a-Al2O3 (7.2 OH/nm²), surface Al atom (bonded to 5 O, and to F of the adsorbate; 2.0 Å below the adsorbate-free surface's top heavy atom) beside intact adsorbed TaF5, coverage 0.90 × 10¹⁴ cm⁻²
functional: r²SCAN on r²SCAN+rVV10 geometries
remark: one small patch, and a learned potential made the glass; the surface is metastable, as it has a lower form; a bond of the surface opens
Bader effective charge of aluminum in the ground state: 2.52 e
final-state partial charge on Al from Bader analysis, including the charge of the core hole: 3.00 e